Simulation summary

With transition-state theory on optB88-vdW//r²SCAN+rVV10, we obtain for tetrakis(dimethylamido)hafnium adsorbed on a full inhibitor layer of (dimethylamino)trimethylsilane (bound by SiMe3(NMe2) + H* → SiC3H9* + C2H7N; 0.7 per nm²) on methylated amorphous SiO₂ as a model for SiOCH, with 2.8 Si–CH₃ nm⁻² and 1.4 OH nm⁻² (1.45 nm² surface unit cell) (remark: not checked against measurements; one patch of a glass that a learned potential made; the slab may have a lower form; with estimated vibrations) a Arrhenius activation energy of molecular desorption (250 °C) of 1.05 eV, a log10 of the rate constant of molecular desorption in s⁻¹ (150 °C) of 6.6, a log10 of the rate constant of molecular desorption in s⁻¹ (250 °C) of 9.0 and a log10 of the rate constant of molecular desorption in s⁻¹ (350 °C) of 10.6.

Calculations on the reaction of adsorbed cyclo[C(CH₂CH₃)(O)CCCHCH] with adsorbed O to adsorbed cyclo[C(CH₂CH₃)(O)CCCCH] and OH on Ru(101̄5) with harmonic transition-state theory on optB88-vdW//rev-vdW-DF2 (remark: the same calculation in rev-vdW-DF2 missed its lab check on barriers) yield a log10 of the forward rate constant in s⁻¹ (200 °C, per site at unit coverages) of -5.1, a log10 of the forward rate constant in s⁻¹ (300 °C, per site at unit coverages) of -1.8, a log10 of the forward rate constant in s⁻¹ (400 °C, per site at unit coverages) of 0.5 and a log10 of the backward rate constant in s⁻¹ (300 °C, per site at unit coverages) of 1.8.